We ran r²SCAN+U on trimanganese tellurate [R-3] and found that its formation energy from the elements is -1.80 eV atom⁻¹.

We ran r²SCAN+rVV10 on In₃₁ZrTe₁₆S₃₂ [Cm] and found that its formation energy from the elements is -0.63 eV atom⁻¹.

When Zr36InGe17N18 [P-6m2] is calculated with r²SCAN, the formation energy from the elements is -1.27 eV atom⁻¹.

We ran HSE06+D3 on Bi₃InS₆ [P2₁/m] and found that its formation energy from the elements is -0.47 eV atom⁻¹.